{"compound": "ordered Cd0.75Zn0.25S0.75Se0.25", "space_group": "R3m", "system": "+0.8% biaxial strain in the (10-10) plane", "method": "PET-OMat-S+D3(BJ) (machine-learned potential)", "volume [A^3/atom]": 24.6}